| compound | space group | case | measured | theory | result |
|---|---|---|---|---|---|
| BeO | P42/mnm | +4.5% biaxial strain in the (110) plane, other dimensions held | unstrained BeO (P63mc): electronic permittivity = 2.9 (from n squared); unstrained BeO (bromellite, P63mc): refractive index = 1.728 (single crystal, birefringent) | r²SCAN | lowest optical phonon at the zone centre (negative if imaginary) 206.8 cm⁻¹; mean electronic relative permittivity 2.904; long-wavelength refractive index (mean over directions) 1.704 |
| CdHg2ZnTeS3 | Amm2 | [010], [001] shear strain component = +6.75% | - | Stillinger-Weber (force field) | lowest optical phonon at the zone centre (negative if imaginary) 59.76 cm⁻¹ |
| Ga2Se2Te | I4_1md | +1% [001] uniaxial strain | - | GGA-PBEsol | lowest optical phonon at the zone centre (negative if imaginary) 38.41 cm⁻¹; mean electronic relative permittivity 7.277; long-wavelength refractive index (mean over directions) 2.698; birefringence (extraordinary less ordinary index) -0.117 |
| Mo3Rh2Pt | P4/mmm | - | - | HSE | lowest optical phonon at the zone centre (negative if imaginary) 88.95 cm⁻¹ |